Calculated properties

crystal & space group & functional & cohesive energy [eV/atom] \\
\hline
tetragonal NaAgCl$_2$ & P-4m2 & AFQMC & 2.966 \\
rhombohedral BeZnSe$_2$ & R3m & AFQMC & 3.438 \\
K2Na2SSe & P4mm & AFQMC & 2.881 \\
monoclinic CsKH$_4$N$_2$ & Pm & AFQMC & 2.972 \\